When F occupying the oxygen site in underdense a-InGaZnO<sub>4</sub> (ρ = 4.75 g cm⁻³) is calculated with HSE (remark: a learned potential made the glass; not checked against measurements; the sites that gave a value needn't be typical), the width (standard deviation) of the distribution over sites of V_O filling energies (from half a molecule of F<sub>2</sub>, charge going from +2 to +1, E<sub>F</sub> = E<sub>CBM</sub>) is 0.47 eV.
When one N atom replacing one O atom in amorphous In-Zn oxide (In:Zn atomic ratio 2:1) is calculated with DD-PBE0 (remark: a learned potential made the glass; not checked against measurements, and a related check on crystals missed), the width (standard deviation) of the distribution over sites of V_O filling energies (from half a molecule of N<sub>2</sub>, charge going from +2 to -1, E<sub>F</sub> = E<sub>CBM</sub>) is 0.93 eV.
We ran r²SCAN on one N atom replacing one O atom in amorphous In-Ga-Zn oxide (In:Ga:Zn atomic ratio 4:2:3) (remark: a learned potential made the glass; not checked against measurements, and a related check on crystals missed) and found that its width (standard deviation) of the distribution over sites of V_O filling energies (from half a molecule of N<sub>2</sub>, charge going from 0 to -1, E<sub>F</sub> = E<sub>CBM</sub>) is 0.64 eV.
We ran HISS on one Cl atom replacing one O atom in amorphous In-Ga oxide (In:Ga atomic ratio 2:1) (remark: a learned potential made the glass; not checked against measurements; only 4 of 8 sites gave a value; the sites that gave a value needn't be typical) and found that its width (standard deviation) of the distribution over sites of V_O filling energies (from half a molecule of Cl<sub>2</sub>, charge going from 0 to +1, E<sub>F</sub> = E<sub>CBM</sub>) is 0.66 eV and its width (standard deviation) of the distribution over sites of V_O filling energies (from half a molecule of Cl<sub>2</sub>, charge going from +2 to +1, E<sub>F</sub> = E<sub>CBM</sub>) is 0.38 eV.
When one Cl atom replacing one O atom in amorphous In-Zn oxide (In:Zn atomic ratio 1:1) is calculated with HSE (remark: a learned potential made the glass; not checked against measurements; the sites that gave a value needn't be typical), the width (standard deviation) of the distribution over sites of V_O filling energies (from half a molecule of Cl<sub>2</sub>, charge going from 0 to +1, E<sub>F</sub> = E<sub>CBM</sub>) is 0.45 eV and the width (standard deviation) of the distribution over sites of V_O filling energies (from half a molecule of Cl<sub>2</sub>, charge going from +2 to +1, E<sub>F</sub> = E<sub>CBM</sub>) is 0.57 eV.
We ran r²SCAN on one N atom replacing one O atom in amorphous In-Zn oxide (In:Zn atomic ratio 1:2) (remark: a learned potential made the glass; not checked against measurements, and a related check on crystals missed) and found that its width (standard deviation) of the distribution over sites of V_O filling energies (from half a molecule of N<sub>2</sub>, charge going from 0 to -1, E<sub>F</sub> = E<sub>CBM</sub>) is 0.33 eV and its width (standard deviation) of the distribution over sites of V_O filling energies (from half a molecule of N<sub>2</sub>, charge going from +2 to -1, E<sub>F</sub> = E<sub>CBM</sub>) is 1.02 eV.
When one F atom replacing one O atom in amorphous In-Ga-Zn oxide (In:Ga:Zn atomic ratio 2:1:2) is calculated with DD-PBE0 (remark: a learned potential made the glass; not checked against measurements; the sites that gave a value needn't be typical), the width (standard deviation) of the distribution over sites of V_O filling energies (from half a molecule of F<sub>2</sub>, charge going from 0 to +1, E<sub>F</sub> = E<sub>CBM</sub>) is 0.41 eV.
We ran HSE06 (relaxed in HSE06) on N on O's site in amorphous In-Ga oxide (In:Ga = 1:1) (remark: a learned potential made the glass; not checked against measurements, and a related check on crystals missed) and found that its width (standard deviation) of the distribution over sites of V_O filling energies (from half a molecule of N<sub>2</sub>, charge going from 0 to -1, E<sub>F</sub> = E<sub>CBM</sub>) is 0.55 eV and its width (standard deviation) of the distribution over sites of V_O filling energies (from half a molecule of N<sub>2</sub>, charge going from +2 to -1, E<sub>F</sub> = E<sub>CBM</sub>) is 0.98 eV.
We ran HISS on one N atom replacing one O atom in amorphous In-Zn oxide (In:Zn atomic ratio 5:1) (remark: a learned potential made the glass; not checked against measurements, and a related check on crystals missed; the sites that gave a value needn't be typical) and found that its width (standard deviation) of the distribution over sites of V_O filling energies (from half a molecule of N<sub>2</sub>, charge going from +2 to -1, E<sub>F</sub> = E<sub>CBM</sub>) is 0.65 eV and its width (standard deviation) of the distribution over sites of V_O filling energies (from half a molecule of N<sub>2</sub>, charge going from 0 to -1, E<sub>F</sub> = E<sub>CBM</sub>) is 0.90 eV.
When one Cl atom replacing one O atom in amorphous In-Ga-Zn oxide (In:Ga:Zn atomic ratio 1:2:1) is calculated with r²SCAN (remark: a learned potential made the glass; not checked against measurements; the sites that gave a value needn't be typical), the width (standard deviation) of the distribution over sites of V_O filling energies (from half a molecule of Cl<sub>2</sub>, charge going from 0 to +1, E<sub>F</sub> = E<sub>CBM</sub>) is 0.58 eV and the width (standard deviation) of the distribution over sites of V_O filling energies (from half a molecule of Cl<sub>2</sub>, charge going from +2 to +1, E<sub>F</sub> = E<sub>CBM</sub>) is 0.55 eV.
When one N atom replacing one O atom in amorphous In-Ga-Zn oxide (In:Ga:Zn atomic ratio 1:1:2) is calculated with DD-PBE0 (remark: a learned potential made the glass; not checked against measurements, and a related check on crystals missed), the width (standard deviation) of the distribution over sites of V_O filling energies (from half a molecule of N<sub>2</sub>, charge going from 0 to -1, E<sub>F</sub> = E<sub>CBM</sub>) is 0.52 eV and the width (standard deviation) of the distribution over sites of V_O filling energies (from half a molecule of N<sub>2</sub>, charge going from +2 to -1, E<sub>F</sub> = E<sub>CBM</sub>) is 0.59 eV.
We ran r²SCAN on one Cl atom replacing one O atom in amorphous In-Ga-Zn oxide (In:Ga:Zn atomic ratio 3:1:1) (remark: a learned potential made the glass; not checked against measurements) and found that its width (standard deviation) of the distribution over sites of V_O filling energies (from half a molecule of Cl<sub>2</sub>, charge going from 0 to +1, E<sub>F</sub> = E<sub>CBM</sub>) is 0.60 eV and its width (standard deviation) of the distribution over sites of V_O filling energies (from half a molecule of Cl<sub>2</sub>, charge going from +2 to +1, E<sub>F</sub> = E<sub>CBM</sub>) is 0.53 eV.